Simulation summary

Crystal; Symmetry; Functional; net spin moment [μB per atom]
W2Se3S; P63/mmc; HSE06; 0.0
La2HfSi2O8F2; #2; PBE0; 0.0
LaBiMg6O9; P-1; r2SCAN; 0.0
Nb5S2; #139; r2SCAN+D4; 0.0
Ca4TiSn3O12; #161; r2SCAN; 0.0
TeSe4; #9; r2SCAN+rVV10; 0.0
Y2MgNSe2F; #11; r2SCAN+rVV10; 0.0
Mg2RhCu3; #166; r2SCAN; 0.0
B25C6N25; #187; HSE06; 0.0
CaCd2F6; P-3m1; r2SCAN; 0.0
Rh2AlB2; #65; r2SCAN; 0.0
VRu2Ir; Cmcm; r2SCAN; 0.1
Sr6O5Cl2; #166; r2SCAN+rVV10; 0.0
BaHg; #221; r2SCAN; 0.0
MgPtSi; #189; r2SCAN; 0.0
Ba8O7(O2); #139; r2SCAN; 0.0
RbV3W6Si18N36; #187; r2SCAN; 0.0
BaLa4Cu4Au; #63; PBEsol; 0.0
SrMnSiO5; #2; r2SCAN; 0.0
Cu8P2S5; #8; r2SCAN; 0.0
Zn3Be4O7; #36; r2SCAN; 0.0
YNiRh2B; #123; r2SCAN; 0.0
Li16Ba6Pd7; Fm-3m; r2SCAN; 0.0
Fe11Cr(CO3)12; #2; r2SCAN+U; 0.0